Task: estimate the hybrid DFT (HSE06) result for W2TiMoTe8 (space group Pmm2) (remark: doubtful: it includes the strain energy of another functional's geometry).
Answer: formation energy from the elements -0.29 eV/atom

Task: estimate the r²SCAN+D3(BJ) result for HgTeSeS (space group C2/m).
Answer: formation energy from the elements -0.13 eV/atom

Task: estimate the rVV10 result for NiNbTe (space group P3m1).
Answer: formation energy from the elements 0.15 eV/atom

Q: What does DFT-PBEsol give for ZrTiSi (space group Ima2)?
A: The formation energy from the elements is -0.75 eV/atom.